First-principles data

Q: What does WC give for Ni3AgSn3 (Cm)?
A: The density of states within about 0.2 eV of the Fermi energy is 0.526 states/eV per atom.

Task: estimate the PBEsol result for N_O (next to 1 As and 3 H) in NaH4AsO5 (No. 11) (10% N doping).
Answer: calculated largest Eg near the Fermi energy 2.824 eV and calculated HOMO-LUMO gap 0.142 eV

Task: estimate the r²SCAN+rVV10 result for the (11-20) surface of La2Pt3NiIn2 (P3m1) (11.4 Å film).
Answer: density of states within about 0.2 eV of the Fermi energy 0.481 states/eV per atom

Task: estimate the MVS result for Mo_Mn in Mn-Al compound MnAl6 (No. 63) (substitution level 1/4).
Answer: density of states within about 0.4 eV of the Fermi energy 0.276 states/eV per atom

Q: What does PBEsol give for the Ti-Mo-Au compound Ti2MoAu (No. 123)?
A: The ΔHf is -0.38 eV atom⁻¹.

Q: What does r²SCAN give for Sn3Si2GeN8 (No. 8)?
A: The average volume per atom is 11.0 A^3/atom.

Task: estimate the EAM (force field) result for the Co-Ni compound Co2Ni3 (No. 139).
Answer: average volume per atom 11.0 A^3/atom

Q: What does rVV10 give for a two-dimensional structure of Co2Te2ClBr (No. 25) (layer count 1)?
A: The energy of cleavage is 0.40 J/m^2.

Q: What does r²SCAN+SOC give for a neutral N vacancy (6-fold site) in Zr4N5 (C2/m) (27-atom cell)?
A: The density of states within about 0.4 eV of the Fermi energy is 0.270 states/eV per atom.

Q: What does GW (G0W0 from r²SCAN) give for Rh substituting for Y in β-Y2Si2O7 (C2/m) (1 in 6)?
A: The calculated largest Eg near the Fermi energy is 4.704 eV and the calculated HOMO-LUMO gap is 4.704 eV.

Q: What does r²SCAN give for BaIn2Po4 (No. 97)?
A: The average volume per atom is 41.0 A^3/atom.

Q: What does r²SCAN give for Mo2RhCo5 (Amm2)?
A: The largest on-site spin moment is 1.047 μ_B.